{"formula": "ordered Al0.7In0.1Ga0.2As0.4Sb0.6", "sg": "Pm", "xc": "PBE", "mean electron effective mass [m_e]": 0.06}
{"formula": "GeTe", "case": "2D slab", "xc": "r²SCAN", "remark": "doubtful", "mean electron effective mass [m_e]": 0.10}
{"formula": "AlInN5Sc2Y", "sg": "Imm2", "xc": "LDA", "mean electron effective mass [m_e]": 0.30}
{"formula": "ordered Hf0.5Zr0.5SnS4", "sg": "Pm", "xc": "MS2", "mean electron effective mass [m_e]": 0.79}
{"formula": "GeHfO4", "sg": "Cmmm", "xc": "SCAN", "mean electron effective mass [m_e]": 0.33}
{"formula": "S2W", "sg": "P6_3/mmc", "case": "2D slab, 3 ML", "xc": "rev-vdW-DF2", "mean electron effective mass [m_e]": 0.56}
{"formula": "ordered LiTa0.5Nb0.5O3", "sg": "R3", "xc": "r²SCAN", "remark": "doubtful: the result may have an error that comes from the set-up or the analysis", "mean electron effective mass [m_e]": 1.46}
{"formula": "AlGaS3", "sg": "Cc", "xc": "PW91", "mean electron effective mass [m_e]": 0.35}
{"formula": "portlandite CaH2O2", "case": "2D slab, 3 ML", "xc": "PBE+D3(BJ)", "mean electron effective mass [m_e]": 0.82}
{"formula": "MgVPO6", "sg": "Cm", "xc": "BLYP+U", "remark": "doubtful", "mean electron effective mass [m_e]": 2.84}
{"formula": "Al2AsO8P", "sg": "I-4", "xc": "PBE", "mean electron effective mass [m_e]": 0.75}
{"formula": "ordered AlP0.25As0.75", "sg": "Pm", "xc": "RPBE", "remark": "doubtful", "mean electron effective mass [m_e]": 0.31}